{"formula": "unsupported (011) nanosheet comprising 4 cationic layers of orthorhombic Pca21-HfO2", "case": "polar axis along c, clean surfaces", "xc": "r2SCAN+rVV10", "remark": "this method missed its lab check; it may have no barrier to the lower form; only metastable", "change from the bulk in the spacing between cation layers 1 and 2 (counted from the polarization's positive face) [%]": -7.8, "change from the bulk in the spacing between cation layers 2 and 3 (counted from the polarization's positive face) [%]": 9.1, "change from the bulk in the spacing between cation layers 3 and 4 (counted from the polarization's positive face) [%]": -15.2}
{"formula": "t-ZrO2 (001) slab in vacuum (P42/nmc, 3 cation layers)", "case": "indexed with a = 3.6 Å, b = 3.6 Å, c = 5.2 Å, no adsorbates", "xc": "r2SCAN+rVV10", "remark": "this method missed its lab check", "change from the bulk in the spacing between cation layers 1 and 2 (counted from the surface, mean of both faces) [%]": 2.1}
{"formula": "t-Hf0.5Zr0.5O2 (110) slab in vacuum (P42/nmc, 6 cation layers)", "case": "indexed with a = 3.6 Å, b = 3.6 Å, c = 5.2 Å, alternating Hf/Zr layers, coverage of 1 HCl per 26 Å² surface cell on each side", "xc": "r2SCAN+rVV10", "remark": "not checked against measurements; it may have no barrier to the lower form; only metastable", "change from the bulk in the spacing between cation layers 1 and 2 (counted from the surface, mean of both faces) [%]": -3.5, "change from the bulk in the spacing between cation layers 2 and 3 (counted from the surface, mean of both faces) [%]": 2.5, "change from the bulk in the spacing between cation layers 3 and 4 (counted from the surface, mean of both faces) [%]": -0.3}